First-principles data

## third TS in the aqueous-phase cleavage of the Zr-O bond of Zr(OH)2F-OZr(OH)3 (a cluster model of ZrO2) by HF accompanied by H3O⁺, 3 further explicit waters, etchant at 1 mol/L, its parts already together, a path on which the metal first binds the new group; at this point: Zr-O breaks
ωB97M-V/SMD//B3LYP-D4 results
Zr-O Wiberg bond order (bond to the leaving group): 0.07
intrinsic atomic orbital charge on the central Zr: 1.86 e
intrinsic atomic orbital charge on the leaving O: -0.81 e